Simulation summary

Crystal & System & Functional & Remark & Result \\
\hline
a-InGaZnO (In:Ga:Zn = 5:1:3) & hydroxyl's O at interstitial H (charge +1) & r2SCAN & such values missed their lab check; a learned potential made the glass; some sites aren't minima in HSE06; some sites include a lasting rearrangement of the glass & size of the quadrupole coupling C_Q of ¹⁷O (mean over 25 sites) 4.91 MHz; size of the quadrupole coupling C_Q of ¹⁷O (lowest of 25 sites) 3.52 MHz; size of the quadrupole coupling C_Q of ¹⁷O (highest of 25 sites) 7.13 MHz; scatter (1σ) of the size of the quadrupole coupling C_Q of ¹⁷O (over 25 sites) 1.04 MHz; size of the quadrupole coupling C_Q of ¹⁷O (mean over the 8 sites where it's bonded to 2 In and 1 Zn) 5.22 MHz; size of the quadrupole coupling C_Q of ¹⁷O (mean over the 7 sites where it's bonded to 3 In) 4.66 MHz \\
Ga-Zn-O in the amorphous phase (Ga:Zn at. ratio 5:1) & O atom (of those within 4 Å) whose 1s level changes most at an O vacancy holding one H (charge -1; with two electrons trapped on metals) & HSE06 on r²SCAN geometries & such values missed their lab check; a learned potential made the glass; some sites include a lasting rearrangement of the glass & size of the quadrupole coupling C_Q of ¹⁷O (mean over 27 sites) 5.04 MHz; size of the quadrupole coupling C_Q of ¹⁷O (lowest of 27 sites) 2.14 MHz; size of the quadrupole coupling C_Q of ¹⁷O (highest of 27 sites) 7.00 MHz; scatter (1σ) of the size of the quadrupole coupling C_Q of ¹⁷O (over 27 sites) 1.14 MHz; size of the quadrupole coupling C_Q of ¹⁷O (mean over the 4 sites where it's bonded to 2 Ga) 6.31 MHz; size of the quadrupole coupling C_Q of ¹⁷O (mean over the 4 sites where it's bonded to 2 Ga and 1 Zn) 4.94 MHz \\
a-InGaZnO (In:Ga:Zn = 5:1:6) & O atom (of those within 4 Å) whose 1s level changes most at an O vacancy (charge +2) & LAK on r²SCAN geometries & such values missed their lab check; a learned potential made the glass; some sites aren't minima in HSE06; some sites include a lasting rearrangement of the glass & size of the quadrupole coupling C_Q of ¹⁷O (mean over 28 sites) 3.06 MHz; size of the quadrupole coupling C_Q of ¹⁷O (lowest of 28 sites) 0.95 MHz; size of the quadrupole coupling C_Q of ¹⁷O (highest of 28 sites) 5.49 MHz; scatter (1σ) of the size of the quadrupole coupling C_Q of ¹⁷O (over 28 sites) 1.28 MHz; size of the quadrupole coupling C_Q of ¹⁷O (mean over the 3 sites where it's bonded to 2 In and 1 Zn) 4.20 MHz; size of the quadrupole coupling C_Q of ¹⁷O (mean over the 3 sites where it's bonded to 4 In) 2.46 MHz \\
In-Ga-O in the amorphous phase (In:Ga at. ratio 1:2) & O atom (of those within 4 Å) whose 1s level changes most at an O vacancy holding two H (charge 0) & LAK on r²SCAN geometries & such values missed their lab check; a learned potential made the glass; some sites include a lasting rearrangement of the glass & size of the quadrupole coupling C_Q of ¹⁷O (mean over 8 sites) 4.04 MHz; size of the quadrupole coupling C_Q of ¹⁷O (lowest of 8 sites) 2.21 MHz; size of the quadrupole coupling C_Q of ¹⁷O (highest of 8 sites) 5.61 MHz; scatter (1σ) of the size of the quadrupole coupling C_Q of ¹⁷O (over 8 sites) 1.20 MHz \\